Calculated properties

Within r2SCAN meta-GGA, a (100)-oriented slab of ZrPd₂Al₅ (film thickness ~10 Å, plane indexed on the ordered lattice) is found to have a density of electronic states g(E) within roughly 0.2 eV on either side of the Fermi level of 0.343 states/eV per atom.
a WMoGe₄(110) slab in No. 123 (t_film = 4.7 Å) was studied in HSE06 hybrid DFT, where its computed Eg equals 0.00 eV.
Within HSE06 hybrid DFT, Zr₂S₃ in No. 148 (remark: doubtful: it includes the strain energy of another functional's geometry) is found to have an E_form of -1.76 eV/atom.
Cr substituting for Sc in YScO3 in Pnma (1 in 8) was studied in HSE06 hybrid DFT, where its computed max. energy gap near EF equals 4.976 eV, its computed ε(lowest unoccupied) − ε(highest occupied) equals 4.976 eV, its total magnetic moment per cell equals 3 Bohr magnetons and its largest single-site spin moment (m_max) equals 2.605 Bohr magnetons. Measurements on YScO3 (amorphous) find a band gap of 6.0 eV (film).
Within HSE06 hybrid DFT, Mn incorporated on the Mo sublattice in β-Mn-type Mo₃Al₂C (1 out of 12) (remark: doubtful: the cell isn't fully relaxed) is found to have a substitutional energy of -0.03 eV.
Within PET-OMat-S (machine-learned potential), LaIr2Al2 in P4/nmm is found to have a lowest zone-centre optic mode frequency (negative when imaginary) of 41.84 cm-1.
CsMgH₃ in No. 166 was studied in HSE06 hybrid DFT, where its computed max. energy gap near EF equals 3.663 eV and its computed ε(lowest unoccupied) − ε(highest occupied) equals 3.663 eV.
Within GGA-PBEsol, an InBP₂(11-20) slab in No. 160 (t_film = 3.6 Å) is found to have an EA of 4.30 eV.